Calculated properties

rev-vdW-DF2 predicts that SiH3SiH2(ads) on (Co,Si)-terminated CoSi(100) with CO(ads) already present at 3.4 nm⁻² (surface cell area 1.17 nm²) has a shortest Si–Co bond length between adsorbate and surface of 2.29 Å, a shortest silicon-silicon bond from adsorbate to surface of 2.78 Å, a shortest H–Co bond length between adsorbate and surface of 1.53 Å, a longest Si-H bond length in the adsorbate of 1.80 Å and a length of the Si–Si bond in the adsorbed state of 2.40 Å.